Formula  Space group  System  Method  Remark  net unpaired spin inside the atomic Voronoi polyhedron [electrons]
HfO2  Pca2_1, no. 29  complex of Mg replacing Hf and Ta replacing Hf, charge -2, spin 1/2, about C1 symmetry, nucleus: Hf with 7 O at 2.04 to 2.23 Å, 3.45 Å from the atom with the most spin  DD-PBE0 on HSE06 geometries  the electron may be partly the host's own  0.006